Calculated properties

crystal  symmetry  method  remark  result
CrAl4  I4/m  r²SCAN  -  calculated band gap 0.0 eV
silver copper palladium chloride (AgCu2PdCl6)  P-1, no. 2  r²SCAN+U+rVV10  -  calculated band gap 0.0 eV
Ti3SbN  C2/m, no. 12  r²SCAN  -  interband ε2 (0.5 eV) 57; interband ε2 (0.75 eV) 40; interband ε2 (1 eV) 34; interband ε2 (1.25 eV) 32; interband ε2 (1.5 eV) 30; interband ε2 (2 eV) 23
GeOSe  P-4, no. 81  r²SCAN  -  volume 21 Å³ per atom
potassium cerium plutonium sulfide (K2CePu2S6)  C2/m, no. 12  r²SCAN+rVV10  -  volume 29 Å³ per atom
Rb3LiSc2Cl9  P-3m1  HSE  -  calculated band gap 0.0 eV
TbPaGe2O8  I-4m2  r²SCAN  4f levels left out  energy above hull 23 meV/atom; density 6.93 g/cm³
BiPdSbO6  P-31c, no. 163  r²SCAN+SOC  -  valence spin splitting 0.00 meV; valence spin splitting coefficient α 0.00 eV Å; conduction spin splitting 0.00 meV; conduction spin splitting coefficient α 0.00 eV Å